Calculated properties

β-SiC, B_C-B_C associate, 3C polytype, charge -1, spin 1/2, about C2v symmetry, nucleus: Si with 3 C at 1.89 to 1.90 Å and 1 B at 1.92 Å, 1.92 Å from the atom with the most spin, mean of 4 alike by r²SCAN on HSE06 geometries (remark: the isotropic part lacks core polarization) → ²⁹Si isotropic hyperfine coupling constant 15.8 MHz, silicon-29 dipolar hyperfine coupling constant (A∥ − A_iso)/2 0.55 MHz
diamond cubic Si (Fd-3m), Au_Si-Fe_i associate, charge 0, spin 3/2, about Cs symmetry, nucleus: Si with 4 Si at 2.35 to 2.41 Å and 1 Fe at 2.64 Å, 2.64 Å from the atom with the most spin by r²SCAN on HSE06 geometries (remark: the isotropic part lacks core polarization) → ²⁹Si isotropic hyperfine coupling constant -4.63 MHz, silicon-29 dipolar hyperfine coupling constant (A∥ − A_iso)/2 -1.23 MHz